Simulation summary

## TiTaCuAu (P4mm)
DFT-r2SCAN results
formation energy: -0.19 eV/atom

## Tl3MgNi2F9 (P-3m1)
r²SCAN+U results
formation energy: -2.48 eV/atom

## CsIn2TiI6 (Cm)
r²SCAN+U+rVV10 results
formation energy: -0.94 eV/atom

## Ce8C3O4N (R-3m)
DFT-r2SCAN results
formation energy: -1.94 eV/atom

## CrRuRh2 (Pmm2)
DFT-r2SCAN results
formation energy: -0.09 eV/atom

## La2In3Si (Pmm2)
DFT-r2SCAN results
formation energy: -0.62 eV/atom

## La8Cu2Al (C2/m)
DFT-r2SCAN results
formation energy: -0.13 eV/atom

## Hf4Rh12P (Im-3m)
DFT-r2SCAN results
formation energy: -0.85 eV/atom

## NaSrCmWO6 (F-43m)
DFT-r2SCAN results
formation energy: -2.67 eV/atom

## Cu2Au3Al2 (C2/m)
DFT-r2SCAN results
formation energy: -0.20 eV/atom

## Y4Ni3RuSi4 (P-4m2)
DFT-r2SCAN results
formation energy: -0.82 eV/atom

## Mg7Ni2In2 (Immm)
DFT-r2SCAN results
formation energy: -0.08 eV/atom

## CdCoBr4 (C222_1)
r²SCAN+U+rVV10 results
formation energy: -0.78 eV/atom

## TlGeVTe3 (P21/m)
r²SCAN+rVV10 results
formation energy: -0.33 eV/atom

## Ca2Pd4SnSi3 (P-4m2)
DFT-r2SCAN results
formation energy: -0.73 eV/atom

## ScAu6Zn6 (Immm)
DFT-r2SCAN results
formation energy: -0.35 eV/atom